Computed values

formula & symmetry & theory & result \\
\hline
Mg$_3$MoN$_4$ & Pmn2$_1$ & DFT-r2SCAN & nearest neighbours (Mo–N) 1.84 Å; nearest neighbours (Mg–N) 2.06 Å \\
Sr$_3$W$_2$O$_9$ & C2/c & DFT-r2SCAN & nearest neighbours (W–O) 1.80 Å; nearest neighbours (Sr–O) 2.56 Å \\
SrGe$_4$O$_9$ & P321 & DFT-r2SCAN & nearest neighbours (Ge–O) 1.74 Å; nearest neighbours (Sr–O) 2.61 Å \\
Hf$_3$TaC$_4$ & R$\bar{3}$m & DFT-r2SCAN & nearest neighbours (Ta–C) 2.25 Å; nearest neighbours (Hf–C) 2.29 Å \\
Mg$_3$Hg$_2$Se$_5$ & I$\bar{4}$m2 & r2SCAN+rVV10 & nearest neighbours (Mg–Se) 2.56 Å; nearest neighbours (Hg–Se) 2.65 Å \\
C4N6 & Cmce & r2SCAN+rVV10 & nearest neighbours (C–N) 1.15 Å; nearest neighbours (N–N) 1.31 Å \\
Cu$_2$MgSiS$_4$ & Pmn2$_1$ & DFT-r2SCAN & nearest neighbours (Si–S) 2.14 Å; nearest neighbours (Cu–S) 2.29 Å; nearest neighbours (Mg–S) 2.44 Å \\
NiAs-type CoSe & P63/mmc & DFT-r2SCAN & nearest neighbours (Co–Se) 2.52 Å \\